First-principles data

- Cl/Si(100) at a coverage of 10.2 atoms/nm² (starting from the clean p(2×2) buckled-dimer surface), one impact of a neutral 25 eV Ar atom, incident along the normal, aimed at a point 0.1 Å from the highest Si atom, on a line that passes 1.85 Å from Cl 1.0 Å above the top and 0.10 Å from Si at the top, slab at 0 K: r2SCAN molecular dynamics (remark: not checked against measurements; one trajectory, not a mean) rotational and vibrational kinetic energy of the SiCl2 ejected from the front (as it comes clear) 0.55 eV